Simulation summary

[rev-vdW-DF2//r2SCAN+rVV10] HfF4 (100) surface, reaction Hf* + F* + HBr(g) → HfBr* + HF(g) at a top Hf atom (originally bonded to 6 F), 1.52 nm² surface cell (remark: not checked against measurements): energy change on ligand uptake = 0.27 eV
[r2SCAN+rVV10] SrF2(111), reaction Sr* + F* + Sn(acac)2(g) → Sr(acac)* + SnF(acac)(g) at a top Sr atom (originally bonded to 7 F), 1.29 nm² cell (remark: not checked against measurements): energy change on ligand uptake = 0.18 eV
[ωB97M-V//r2SCAN+rVV10] bare bixbyite In2O3(111), reaction InCl3* + N2H4(g) → InCl3(N2H4)* at a top In atom (originally bonded to 5 O), 1.78 nm² cell (remark: not checked against measurements; a state may be metastable; the last uptake includes an O atom's return to its site): energy change on ligand uptake = -1.12 eV
[RPBE//r2SCAN+rVV10] fluorinated wurtzite ZnO(10-10) with 11.9 F/nm², reaction Zn* + F* + Al(CH3)3(g) → Zn(CH3)* + AlF(CH3)2(g) at a top Zn atom (originally bonded to 4 F and 1 O), 1.34 nm² surface cell (remark: not checked against measurements; the surface is metastable, as it has a lower form): energy change on ligand uptake = -0.80 eV
[rev-vdW-DF2//r2SCAN+rVV10] bare amorphous Al2O3, reaction Al(Me2amd)* + H(Me2amd)(g) → Al(Me2amd)2* + H* (on O) (Me2amd = N,N'-dimethylacetamidinate) at a top Al atom (originally bonded to 3 O), 1.11 nm² cell (remark: not checked against measurements; a state may be metastable; crowded by its periodic images; one patch of a glass that a learned potential made): energy change on ligand uptake = -1.07 eV
[r2SCAN+rVV10] fluorinated m-ZrO2(-111), F areal density 18.0 × 10¹⁴ cm⁻², reaction Zr* + CO(g) → Zr(CO)* at a top Zr atom (originally bonded to already come out onto the surface, 6.4 Å from its site, and has 6 F), 1.33 nm² cell of a rebuilt version of the surface (remark: not checked against measurements; a state may be metastable; the surface has many rebuilt forms, and lower ones may exist; the surface is metastable, as it has a lower form): energy change on ligand uptake = -0.58 eV
[RPBE//r2SCAN+rVV10] fluorinated m-ZrO2(-111), F areal density 18.0 × 10¹⁴ cm⁻², reaction Zr(NMe2)2* + F* + Ga(NMe2)3(g) → Zr(NMe2)3* + GaF(NMe2)2(g) at a top Zr atom (originally bonded to already come out onto the surface, 6.4 Å from its site, and has 6 F), 1.33 nm² cell of a rebuilt version of the surface (remark: not checked against measurements; includes a rearrangement of the surface; the surface has many rebuilt forms, and lower ones may exist; the surface is metastable, as it has a lower form): energy change on ligand uptake = 0.22 eV
[ωB97M-V//r2SCAN+rVV10] amorphous-state GaF3, reaction Ga* + F* + CH4(g) → Ga(CH3)* + HF(g) at a top Ga atom (originally bonded to 5 F), 1.39 nm² surface cell (remark: not checked against measurements; one site of one small amorphous model): energy change on ligand uptake = 0.33 eV